Computed values

Task: estimate the r²SCAN result for the calcium aluminum arsenide CaAlAs (Cmcm).
Answer: ω_p 0.99 eV, rms electron group velocity at E_F 3.90 ×10⁵ m/s, ρ_0λ product 213 ×10⁻¹⁶ Ω m², ħω_p,min 0.62 eV, plasma frequency along the direction where it is highest 1.44 eV and ρλ along the most favorable axis 106 ×10⁻¹⁶ Ω m²

Q: What does r²SCAN give for intermetallic La3Ni (P2_1/m)?
A: The ω_p is 2.75 eV, the rms electron group velocity at E_F is 2.81 ×10⁵ m/s, the ρ_0λ product is 19.5 ×10⁻¹⁶ Ω m², the ħω_p,min is 2.33 eV, the plasma frequency along the direction where it is highest is 3.40 eV and the ρλ along the most favorable axis is 13.6 ×10⁻¹⁶ Ω m².

Q: What does r²SCAN give for the gadolinium technetium germanide GdTc4Ge2 (Cmmm)?
A: The ω_p is 3.16 eV, the rms electron group velocity at E_F is 3.12 ×10⁵ m/s, the ρ_0λ product is 17.3 ×10⁻¹⁶ Ω m², the ħω_p,min is 1.67 eV, the plasma frequency along the direction where it is highest is 3.93 eV and the ρλ along the most favorable axis is 11.4 ×10⁻¹⁶ Ω m².

Q: What does r²SCAN give for the lithium calcium nitride Li2Ca3N6 (Pmma)?
A: The ω_p is 2.07 eV, the rms electron group velocity at E_F is 2.81 ×10⁵ m/s, the ρ_0λ product is 36.8 ×10⁻¹⁶ Ω m², the ħω_p,min is 1.22 eV, the plasma frequency along the direction where it is highest is 3.14 eV and the ρλ along the most favorable axis is 17.1 ×10⁻¹⁶ Ω m².

Task: estimate the r²SCAN result for intermetallic Ta3Rh2Ir (P4/mmm).
Answer: ω_p 7.20 eV, rms electron group velocity at E_F 6.62 ×10⁵ m/s, ρ_0λ product 6.58 ×10⁻¹⁶ Ω m², ħω_p,min 6.95 eV, plasma frequency along the direction where it is highest 7.31 eV and ρλ along the most favorable axis 6.22 ×10⁻¹⁶ Ω m²

Q: What does r²SCAN give for the zirconium tantalum gallium carbide ZrTaGaC (P-6m2)?
A: The ω_p is 3.36 eV, the rms electron group velocity at E_F is 4.33 ×10⁵ m/s, the ρ_0λ product is 20.7 ×10⁻¹⁶ Ω m², the ħω_p,min is 2.77 eV, the plasma frequency along the direction where it is highest is 3.62 eV and the ρλ along the most favorable axis is 18.9 ×10⁻¹⁶ Ω m².

Q: What does r²SCAN give for Mg2Sn (Pnma)?
A: The ω_p is 3.10 eV, the rms electron group velocity at E_F is 6.42 ×10⁵ m/s, the ρ_0λ product is 35.2 ×10⁻¹⁶ Ω m², the ħω_p,min is 2.71 eV, the plasma frequency along the direction where it is highest is 3.31 eV and the ρλ along the most favorable axis is 31.6 ×10⁻¹⁶ Ω m².

Task: estimate the r²SCAN result for the barium zinc aluminum silicide Ba2Zn4AlSi3 (P-4m2).
Answer: ω_p 3.70 eV, rms electron group velocity at E_F 6.86 ×10⁵ m/s, ρ_0λ product 28.6 ×10⁻¹⁶ Ω m², ħω_p,min 1.30 eV, plasma frequency along the direction where it is highest 4.44 eV and ρλ along the most favorable axis 20.6 ×10⁻¹⁶ Ω m²

Q: What does r²SCAN give for Ca2IrZn3Ge4 (P-4m2)?
A: The ω_p is 5.04 eV, the rms electron group velocity at E_F is 7.13 ×10⁵ m/s, the ρ_0λ product is 15.3 ×10⁻¹⁶ Ω m², the ħω_p,min is 3.51 eV, the plasma frequency along the direction where it is highest is 5.66 eV and the ρλ along the most favorable axis is 12.8 ×10⁻¹⁶ Ω m².

Task: estimate the r²SCAN result for MoCrNiIr (Pmmm).
Answer: ω_p 5.30 eV, rms electron group velocity at E_F 5.36 ×10⁵ m/s, ρ_0λ product 9.81 ×10⁻¹⁶ Ω m², ħω_p,min 4.82 eV, plasma frequency along the direction where it is highest 5.67 eV and ρλ along the most favorable axis 9.13 ×10⁻¹⁶ Ω m²

Task: estimate the r²SCAN result for Ba2RhAu (Amm2).
Answer: ω_p 1.69 eV, rms electron group velocity at E_F 4.08 ×10⁵ m/s, ρ_0λ product 73.4 ×10⁻¹⁶ Ω m², ħω_p,min 1.28 eV, plasma frequency along the direction where it is highest 2.23 eV and ρλ along the most favorable axis 44.5 ×10⁻¹⁶ Ω m²

Q: What does r²SCAN give for La2Pd4SnP3 (P-4m2)?
A: The ω_p is 2.95 eV, the rms electron group velocity at E_F is 4.07 ×10⁵ m/s, the ρ_0λ product is 24.6 ×10⁻¹⁶ Ω m², the ħω_p,min is 1.69 eV, the plasma frequency along the direction where it is highest is 3.41 eV and the ρλ along the most favorable axis is 18.9 ×10⁻¹⁶ Ω m².

Task: estimate the r²SCAN result for PdCu5Ge2 (Pbam).
Answer: ω_p 6.61 eV, rms electron group velocity at E_F 7.98 ×10⁵ m/s, ρ_0λ product 9.34 ×10⁻¹⁶ Ω m², ħω_p,min 6.27 eV, plasma frequency along the direction where it is highest 6.84 eV and ρλ along the most favorable axis 8.53 ×10⁻¹⁶ Ω m²

Task: estimate the r²SCAN result for Zr3IrPdAuZn3 (P-6).
Answer: ω_p 3.20 eV, rms electron group velocity at E_F 3.81 ×10⁵ m/s, ρ_0λ product 19.7 ×10⁻¹⁶ Ω m², ħω_p,min 2.35 eV, plasma frequency along the direction where it is highest 4.43 eV and ρλ along the most favorable axis 10.9 ×10⁻¹⁶ Ω m²

Q: What does r²SCAN give for Y3Pt2Au (P4/mmm)?
A: The ω_p is 5.58 eV, the rms electron group velocity at E_F is 6.82 ×10⁵ m/s, the ρ_0λ product is 11.3 ×10⁻¹⁶ Ω m², the ħω_p,min is 4.87 eV, the plasma frequency along the direction where it is highest is 5.90 eV and the ρλ along the most favorable axis is 10.3 ×10⁻¹⁶ Ω m².

Task: estimate the r²SCAN result for intermetallic Pd4GaBi5 (C2/m).
Answer: ω_p 4.06 eV, rms electron group velocity at E_F 6.16 ×10⁵ m/s, ρ_0λ product 19.9 ×10⁻¹⁶ Ω m², ħω_p,min 2.88 eV, plasma frequency along the direction where it is highest 5.07 eV and ρλ along the most favorable axis 14.1 ×10⁻¹⁶ Ω m²

Q: What does r²SCAN give for Y3RhIr2Sn3 (P-62m)?
A: The ω_p is 3.52 eV, the rms electron group velocity at E_F is 4.54 ×10⁵ m/s, the ρ_0λ product is 20.1 ×10⁻¹⁶ Ω m², the ħω_p,min is 2.79 eV, the plasma frequency along the direction where it is highest is 4.64 eV and the ρλ along the most favorable axis is 11.6 ×10⁻¹⁶ Ω m².

Q: What does r²SCAN give for the bismuth platinum aluminum oxide BiPtAlO6 (P-31c)?
A: The ω_p is 0.83 eV, the rms electron group velocity at E_F is 2.12 ×10⁵ m/s, the ρ_0λ product is 252 ×10⁻¹⁶ Ω m², the ħω_p,min is 0.79 eV, the plasma frequency along the direction where it is highest is 0.86 eV and the ρλ along the most favorable axis is 206 ×10⁻¹⁶ Ω m².

Q: What does r²SCAN give for dichromium boride (Cr2B) (C2/m)?
A: The ω_p is 3.68 eV, the rms electron group velocity at E_F is 2.75 ×10⁵ m/s, the ρ_0λ product is 10.7 ×10⁻¹⁶ Ω m², the ħω_p,min is 3.13 eV, the plasma frequency along the direction where it is highest is 4.17 eV and the ρλ along the most favorable axis is 8.22 ×10⁻¹⁶ Ω m².

Q: What does r²SCAN give for the strontium palladium germanide Sr2Pd2Ge (Fdd2)?
A: The ω_p is 0.93 eV, the rms electron group velocity at E_F is 3.16 ×10⁵ m/s, the ρ_0λ product is 202 ×10⁻¹⁶ Ω m², the ħω_p,min is 0.67 eV, the plasma frequency along the direction where it is highest is 1.28 eV and the ρλ along the most favorable axis is 130 ×10⁻¹⁶ Ω m².

Q: What does r2SCAN+rVV10 give for the barium iridium platinum nitride Ba2IrPtN (P4/mmm)?
A: The ω_p is 3.91 eV, the rms electron group velocity at E_F is 8.55 ×10⁵ m/s, the ρ_0λ product is 28.8 ×10⁻¹⁶ Ω m², the ħω_p,min is 0.99 eV, the plasma frequency along the direction where it is highest is 6.63 eV and the ρλ along the most favorable axis is 10.4 ×10⁻¹⁶ Ω m².

Q: What does r²SCAN give for intermetallic Rh5CuIn4 (P4/mmm)?
A: The ω_p is 3.75 eV, the rms electron group velocity at E_F is 4.55 ×10⁵ m/s, the ρ_0λ product is 18.5 ×10⁻¹⁶ Ω m², the ħω_p,min is 2.87 eV, the plasma frequency along the direction where it is highest is 4.13 eV and the ρλ along the most favorable axis is 15.3 ×10⁻¹⁶ Ω m².

Task: estimate the r²SCAN result for intermetallic Y2Ir3Al5 (Cmc2_1).
Answer: ω_p 3.06 eV, rms electron group velocity at E_F 3.81 ×10⁵ m/s, ρ_0λ product 21.1 ×10⁻¹⁶ Ω m², ħω_p,min 1.89 eV, plasma frequency along the direction where it is highest 4.26 eV and ρλ along the most favorable axis 11.6 ×10⁻¹⁶ Ω m²

Task: estimate the r²SCAN result for the lanthanum nickel platinum antimonide La2Ni4PtSb3 (P-4m2).
Answer: ω_p 3.26 eV, rms electron group velocity at E_F 3.35 ×10⁵ m/s, ρ_0λ product 16.7 ×10⁻¹⁶ Ω m², ħω_p,min 2.31 eV, plasma frequency along the direction where it is highest 3.64 eV and ρλ along the most favorable axis 14.1 ×10⁻¹⁶ Ω m²

Task: estimate the r²SCAN result for intermetallic Y3Cu2Zn4 (C2/m).
Answer: ω_p 4.62 eV, rms electron group velocity at E_F 4.48 ×10⁵ m/s, ρ_0λ product 11.5 ×10⁻¹⁶ Ω m², ħω_p,min 4.22 eV, plasma frequency along the direction where it is highest 5.07 eV and ρλ along the most favorable axis 10.5 ×10⁻¹⁶ Ω m²

Task: estimate the r²SCAN result for Sr3Zn3Ga8 (Immm).
Answer: ω_p 3.94 eV, rms electron group velocity at E_F 7.09 ×10⁵ m/s, ρ_0λ product 23.8 ×10⁻¹⁶ Ω m², ħω_p,min 2.99 eV, plasma frequency along the direction where it is highest 4.57 eV and ρλ along the most favorable axis 19.5 ×10⁻¹⁶ Ω m²

Task: estimate the r²SCAN result for intermetallic PtAgIn4 (P4/mmm).
Answer: ω_p 7.10 eV, rms electron group velocity at E_F 11.5 ×10⁵ m/s, ρ_0λ product 11.6 ×10⁻¹⁶ Ω m², ħω_p,min 6.83 eV, plasma frequency along the direction where it is highest 7.23 eV and ρλ along the most favorable axis 11.3 ×10⁻¹⁶ Ω m²

Task: estimate the r²SCAN result for intermetallic YNi3Ga4 (P4/mmm).
Answer: ω_p 5.77 eV, rms electron group velocity at E_F 6.01 ×10⁵ m/s, ρ_0λ product 9.25 ×10⁻¹⁶ Ω m², ħω_p,min 4.51 eV, plasma frequency along the direction where it is highest 6.30 eV and ρλ along the most favorable axis 7.96 ×10⁻¹⁶ Ω m²

Task: estimate the r²SCAN result for MgSc3Zr2N6 (C2/m).
Answer: ω_p 4.01 eV, rms electron group velocity at E_F 7.26 ×10⁵ m/s, ρ_0λ product 22.9 ×10⁻¹⁶ Ω m², ħω_p,min 3.11 eV, plasma frequency along the direction where it is highest 4.46 eV and ρλ along the most favorable axis 19.1 ×10⁻¹⁶ Ω m²

Q: What does r²SCAN give for intermetallic Sr2ZnIn (Fm-3m)?
A: The ω_p is 4.72 eV, the rms electron group velocity at E_F is 6.04 ×10⁵ m/s and the ρ_0λ product is 14.6 ×10⁻¹⁶ Ω m².

Q: What does r²SCAN give for the nickel platinum germanide Ni6Pt5Ge (Immm)?
A: The ω_p is 4.31 eV, the rms electron group velocity at E_F is 2.89 ×10⁵ m/s, the ρ_0λ product is 10.9 ×10⁻¹⁶ Ω m², the ħω_p,min is 4.31 eV, the plasma frequency along the direction where it is highest is 4.32 eV and the ρλ along the most favorable axis is 9.53 ×10⁻¹⁶ Ω m².

Q: What does r²SCAN give for intermetallic Sc6Pd5Au (Cmmm)?
A: The ω_p is 6.09 eV, the rms electron group velocity at E_F is 6.42 ×10⁵ m/s, the ρ_0λ product is 8.74 ×10⁻¹⁶ Ω m², the ħω_p,min is 5.99 eV, the plasma frequency along the direction where it is highest is 6.24 eV and the ρλ along the most favorable axis is 8.38 ×10⁻¹⁶ Ω m².